{"compound": "AlN", "system": "Y(Al)-V(Al), charge -2, spin 1/2, about Cs symmetry, nucleus: Al with 4 N at 1.86 to 1.92 Å, 1.86 Å from the atom with the most spin, mean of 2 alike", "method": "DD-PBE0 on HSE06 geometries", "quadrupole coupling eQVzz/h of ²⁷Al [MHz]": 5.18, "net spin on the atom (in its Voronoi cell) [electrons]": 0.001}
{"compound": "alpha-Al2O3", "space_group": "No. 167", "system": "Tc(Al), charge +1, spin 3/2, about C3 symmetry, nucleus: Al with 6 O at 1.82 to 2.05 Å, 2.72 Å from the atom with the most spin", "method": "PBEsol on HSE06 geometries", "quadrupole coupling eQVzz/h of ²⁷Al [MHz]": 5.94, "net spin on the atom (in its Voronoi cell) [electrons]": 0.005}